Calculated properties

Compound & Symmetry & System & Method & Remark & Bond length d of the most stretched Pt–Pt pair at a shear strain of 0% [angstrom] & Bond length d of the most stretched Pt–Pt pair at a shear strain of 1.4% [angstrom] & Bond length d of the most stretched Pt–Pt pair at a shear strain of 2.4% [angstrom] & Bond length d of the most stretched Pt–Pt pair at a shear strain of 3% [angstrom] & Bond length d of the most stretched Pt–Pt pair at a shear strain of 3.5% [angstrom] & Bond length d of the most stretched Pt–Pt pair at a shear strain of 4.4% [angstrom] \\
\hline
Pt & Fm-3m, no. 225 & sheared along [100] on (001), cell otherwise free to relax & r²SCAN & a lower, probably false magnetic state was set aside & 2.786 & 2.808 & 2.827 & 2.837 & 2.848 & 2.868 \\